Simulation summary

## Fr8ZrTiTe8 (#38)
DFT-PBEsol results
remark: doubtful
hole effective mass (harmonic mean over directions): 1.375 m_e

## SnTiCl6 (#225)
DFT-r2SCAN results
hole effective mass (harmonic mean over directions): 0.333 m_e
median photon energy of the optical transitions: 3.617 eV

## monoclinic tetrathiafulvalene (C6H4S4), +0.5% (001) biaxial strain
r²SCAN+D4 results
hole effective mass (harmonic mean over directions): 2.190 m_e
strain energy: 0.045 meV/atom
average of the two in-plane principal stresses (tension taken as positive): 0.103 GPa

## Pb2ScBiO6 (#148)
DFT-PBEsol results
remark: doubtful
hole effective mass (harmonic mean over directions): 1.453 m_e

## SrAsH (R3m), -0.75% biaxial strain in the (0001) plane
PBEsol+D3 results
hole effective mass (harmonic mean over directions): 0.231 m_e
strain energy: 0.634 meV/atom
average of the two in-plane principal stresses (tension taken as positive): -0.562 GPa

## HfAl2F8 (#12), -1% (010) biaxial strain
DFT-PBEsol results
hole effective mass (harmonic mean over directions): 1.900 m_e
strain energy: 1.986 meV/atom
average of the two in-plane principal stresses (tension taken as positive): -1.783 GPa

## Cd2Pb3S3Se2 (R-3m)
r²SCAN+SOC results
hole effective mass (harmonic mean over directions): 0.542 m_e

## LaGaWO6 (P312)
DFT-PBEsol results
hole effective mass (harmonic mean over directions): 2.214 m_e

## In2AlP3 (Cm)
mBJ results
hole effective mass (harmonic mean over directions): 0.373 m_e

## AgCdAlTe3 (#8), +1.6% (001) biaxial strain
DFT-HSE06 results
remark: doubtful
hole effective mass (harmonic mean over directions): 0.292 m_e

## Ba3CaHf2S8 (#164)
DFT-r2SCAN results
hole effective mass (harmonic mean over directions): 0.912 m_e

## Pb3CdSSe3 (#44), ε = +2% along [100], all other strain components zero
mTASK results
hole effective mass (harmonic mean over directions): 0.278 m_e